First-principles data

crystal; symmetry; system; functional; remark; result
MgSc3Fe8; #160; V_Sc^0 (next to 12 Fe and 4 Sc), simulation box of 36 atoms; PBEsol; -; "DOS within ~0.4 eV of EF 0.994 states/eV per atom; spin polarisation near the Fermi level -9.26 %; total magnetization of the cell 31.87 Bohr magnetons; largest local spin magnetic moment μ_spin 1.631 Bohr magnetons"
Ca4Se3; #166; (10-11) surface plane, 10.6 Å thick film; r2SCAN; doubtful: the cells may differ in a second way, such as a distortion that only some of them made, so their differences needn't come from the stated change; film thickness (nucleus to nucleus) 10.24 Å
Cr2Co3Ni3; #69; -; vdW-DF-cx; doubtful; magnetic moment 0.18 Bohr magnetons per atom
OsHCl6; C2/m; Ir substituting for Os, 1 in 4; LDA; -; calculated energy gap between occupied and unoccupied states 0.000 eV
cubic Ti2C; -; Ba_Ti, 12.5% Ba-doped; r2SCAN; -; DOS within ~0.4 eV of EF 0.633 states/eV per atom
Sc2WRh9; #123; -; LDA; -; DOS within ~0.4 eV of EF 0.900 states/eV per atom
CaLa2O2; #139; -; HSE06; doubtful: it includes the strain energy of another functional's geometry; formation enthalpy -2.34 eV per atom
PtNi2Cu3; P-6m2; (11-20) surface, 3.9 Å film; HSE06; -; vacuum work function 4.40 eV
Hf2RuRh; #123; (110) surface plane, 9.1 Å thick film; PBEsol; -; DOS within ~0.2 eV of EF 0.486 states/eV per atom
CaMgSc2Zn4; #166; Sc_Zn^0 (next to 3 Ca, 1 Mg, 4 Sc and 6 Zn), simulation box of 32 atoms; r2SCAN; -; DOS within ~0.4 eV of EF 0.582 states/eV per atom
CsK2Au2; -; (100) film, roughly 10 angstroms thick, using the ordered phase's crystallographic axes; PBEsol; -; vacuum work function 2.11 eV
In2PbF4; -; sheet; HSE06; -; E_vac − E_VBM 5.67 eV